Simulation summary

Within PET-OMat-S (machine-learned potential), Ga3Al2P2Sb3 (R3m) (+2.25% shear strain between [11-20] and [1-100]) is found to have a min. optical phonon freq. at Γ (imag. as negative) of 34.16 cm⁻¹.
Na2InGaTe4 (I-42m) was studied in PBEsol, where its min. optical phonon freq. at Γ (imag. as negative) equals 33.16 cm⁻¹.
Within PBEsol, NbWIr2 (Pmmm) is found to have a min. optical phonon freq. at Γ (imag. as negative) of 112.1 cm⁻¹, an e-ph coupling constant of 0.513 and an electron mean free path at 300 K of 7.874 nm.
Within r2SCAN, ZrTiGe2O8 (Immm) is found to have a min. optical phonon freq. at Γ (imag. as negative) of 72.83 cm⁻¹, a mean phonon thermal conductivity κph at a temperature of 300 K of 9.680 W m⁻¹ K⁻¹ and a κl,avg (300 K, no isotope scattering) of 9.799 W m⁻¹ K⁻¹.
SrCaS4 (P2/c) was studied in HSE06, where its min. optical phonon freq. at Γ (imag. as negative) equals 58.19 cm⁻¹.
CsHgInF6 (P312) was studied in PET-MAD-S 1.6 (machine-learned potential), where its min. optical phonon freq. at Γ (imag. as negative) equals 46.58 cm⁻¹.
Within GAM, ZnPbSn2P3Sb (P1) (+1% biaxial strain in the (100) plane, other dimensions held) is found to have a min. optical phonon freq. at Γ (imag. as negative) of 54.94 cm⁻¹.
Within HSE06, ZrTaRu2 (P4/mmm) is found to have a min. optical phonon freq. at Γ (imag. as negative) of 106.5 cm⁻¹.